Calculated properties

Crystal; Case; Method; Remark; Result
AlGaAs2(100) [zincblende (110)] with a Ga2AsP(100) [zincblende (110)] overlayer; -; r2SCAN+rVV10 with HSE06 band edges; not checked against measurements; "hole barrier from Ga2AsP into AlGaAs2 0.08 eV; electron barrier from AlGaAs2 into Ga2AsP 0.08 eV"
Bi(0001)/ZrO2(001) (tetragonal zirconia structure) stack; -; r2SCAN+rVV10; -; interface distance d_int 2.57 Å
Pt2Si(112) on Ge2Sb2Te5(0001); -; r2SCAN+rVV10 with HSE06 band edges; this method failed a lab check: a barrier's change between two metals on one substrate; "Schottky barrier Φn 0.10 eV; Schottky barrier Φp 0.23 eV"
interfacial Sn occupying Ge or Si lattice sites in the SiO2/Si0.5Ge0.5(001) heterostructure; 1.62·10¹⁴ at./cm²; DFT (r2SCAN); "energies inside the oxide are probably several eV too high; an idealized interface; this method failed its lab check"; "energy at the Ge site in bulk Si0.5Ge0.5 relative to the main interface site 0.15 eV; energy at the Si site in bulk Si0.5Ge0.5 relative to the main interface site 0.13 eV; energy at the Si site in the sixth atomic layer of Si0.5Ge0.5 relative to the main interface site 0.12 eV; ΔE vs. main interface site (Ge site, 3rd atomic layer of Si0.5Ge0.5) 0.00 eV; ΔE vs. main interface site (Si site, 3rd atomic layer of Si0.5Ge0.5) 0.00 eV; ΔE (substituting for Si in Si0.5Ge0.5 atomic layer 2, relative to the main interface site) 0.18 eV"